| Formula | Space group | Functional | Shear modulus [GPa] | Young's modulus [GPa] |
|---|---|---|---|---|
| HfFe4P12 | Im-3 | r²SCAN | 134 | 319 |
| Mg7O6(OH)2 | I4/mmm | r²SCAN | 99 | 240 |